We ran HSE06 on BiVO4 (P21/c) and found that its calculated Eg^dir is 3.71 eV.
We ran HSE06 on Sr3WO6 (P2_1/c) (temperature: 300) and found that its lattice thermal conductivity (LTC) along the highest-LTC direction, HSE06-BTE, 300 K is 1.78 W/m-K, its average isotopically pure lattice thermal conductivity at room temperature (BTE, HSE06) is 1.68 W/m-K, its fractional four-phonon scattering rate Γ4/Γ_tot of heat-carrying phonons at room temperature from the HSE06 Boltzmann transport equation (BTE) is 18.0 %, its phonon mean free path at 50% cumulative lattice thermal conductivity at room temperature (BTE, HSE06) is 12.2 nm, its aa component of the lattice thermal conductivity tensor at room temperature (phonon Boltzmann equation, DFT-HSE06) is 1.57 W/m-K and its b-axis lattice thermal conductivity at room temperature (HSE06, phonon BTE) is 1.69 W/m-K.
When In7Ir9S24 (R3) is calculated with r2SCAN+rVV10, the lattice thermal conductivity along the most conductive direction at room temperature (BTE, r2SCAN) is 6.88 W/m-K.
When TlCuO (Pnma) is calculated with r2SCANh, the calculated Eg^dir is 1.73 eV, the theoretical density is 7.85 g/cm^3 and the formation energy with respect to competing phases is 37 meV/atom.